First-principles data

According to GGA-PBEsol, Hf1 O6 Sn1 Sr2 [#123] (remark: doubtful: it includes the strain energy of another functional's geometry) has a formation energy of -2.91 eV per atom.
At the PET-MAD-S 1.6 (machine-learned potential) level, B4Sb2AsP [P-42m] shows a formation energy of 0.10 eV per atom.
At the PET-OMat-S+D3(BJ) (machine-learned potential) level, SnPtS4 [P2/m] shows a formation energy of -0.53 eV per atom.
According to GGA-PBEsol, ordered Mg$_{0.375}$Cd$_{0.25}$Zn$_{0.375}$Te [#35] has a formation energy of -0.54 eV per atom.
At the RPBE level, Cu3 Ni3 Sn2 [#25] (remark: doubtful: it includes the strain energy of another functional's geometry) shows a formation energy of 0.00 eV per atom.
At the GGA-PBE level, NaBaZrBiO6 [P4/nmm] shows a formation energy of -2.20 eV per atom.
At the revTPSS level, CoPt2NiSi4 [Pm] (remark: doubtful: it includes the strain energy of another functional's geometry) shows a formation energy of -0.67 eV per atom.
According to DFT-LDA, As3 Ga4 [#166] (remark: doubtful: it includes the strain energy of another functional's geometry) has a formation energy of -0.05 eV per atom.
According to MACE-MPA-0 (machine-learned potential), Ag1 Au2 Co1 [#25] has a formation energy of 0.25 eV per atom.
At the GGA-PBE level, ordered PtTe$_{0.25}$S$_{0.75}$Se [#156] (remark: doubtful: it includes the strain energy of another functional's geometry) shows a formation energy of -0.33 eV per atom.
According to PBE+U, Ag1 Fe2 Li1 O4 [#74] has a formation energy of -1.43 eV per atom.
At the PET-OMat-S (machine-learned potential) level, C4 Si2 Ta1 Zr5 [#164] shows a formation energy of -0.83 eV per atom.
At the DFT-LDA level, Nb1 Si4 Ti3 [#47] shows a formation energy of -0.56 eV per atom.
At the PET-MAD-S 1.6 (machine-learned potential) level, Ti4NbC2N3 [R3m] shows a formation energy of -1.51 eV per atom.
According to MACE-MPA-0 (machine-learned potential), C4 Ta3 Ti3 [#156] has a formation energy of -0.60 eV per atom.
At the GGA-PBE level, ordered Sn$_{0.2}$Si$_{0.8}$C [#160] shows a formation energy of 0.05 eV per atom.
According to SevenNet-0+D3(BJ) (machine-learned potential), gold(I) sulfate [#70] has a formation energy of -0.66 eV per atom.
At the DFT-LDA level, Ba1 Mn1 Sb2 [#139] (remark: not the ground state; doubtful: it includes the strain energy of another functional's geometry) shows a formation energy of -0.31 eV per atom.
At the DFT-LDA level, MnCu2 [Pnma] (remark: doubtful: it includes the strain energy of another functional's geometry) shows a formation energy of 0.30 eV per atom.
According to r2SCAN meta-GGA, Ti3TaSi3Ge [Pm] (remark: doubtful: it includes the strain energy of another functional's geometry) has a formation energy of -0.65 eV per atom.
At the PW91 level, ordered LiNb$_{0.5}$Ta$_{0.5}$O$_3$ [#146] (remark: doubtful: it includes the strain energy of another functional's geometry) shows a formation energy of -2.70 eV per atom.
According to WC, Ba2 Cr1 O8 Si2 [#100] (remark: doubtful: it includes the strain energy of another functional's geometry) has a formation energy of -2.80 eV per atom.
At the SevenNet-l3i5 (machine-learned potential) level, Ba2ZrRuO6 [Fm-3m] shows a formation energy of -2.50 eV per atom.
At the GGA-PBEsol level, ordered In$_{0.5}$Ga$_{0.5}$P [#156] shows a formation energy of -0.26 eV per atom.